DFT results

* AgAu3In8 [Pm-3m]: DFT (LDA) formation energy -0.24 eV/atom
* Ta8Al2SiGe [P422]: hybrid DFT (HSE06) density of electronic states g(E) within roughly 0.4 eV on either side of the Fermi level 0.451 states/eV per atom, isotropic shear modulus μ (Hill approximation) 125.6 GPa, E_VRH 314.2 GPa, largest normal-mode wavenumber at the simulation cell's Brillouin-zone center 471.2 cm^-1, enthalpy of mixing ΔH_mix from the I422 end members Ta4AlSi and Ta4AlGe -2.798 meV atom⁻¹, Poisson's ratio from the Hill-averaged bulk and shear moduli 0.251